* Pt3Co (P4/nmm), using the CoMn3 cell parameters: HSE (remark: doubtful) maximum site-projected spin moment 1.812 Bohr magnetons [measured: unstrained Pt3Co (L1_2 ordered, Pm-3m): ordered moment 1.64 μB (for Co, bulk, chemically ordered, polarized neutron scattering)]
* HgBaP (P63/mmc): RPA@r2SCAN (remark: doubtful: it includes the strain energy of another functional's geometry) formation energy per atom -0.60 eV/atom